Simulation summary

With r²SCAN+rVV10, we obtain for Mg$_5$SrSi$_2$ in Immm, No. 71 a net magnetic moment μ of 0.00 Bohr magnetons per atom.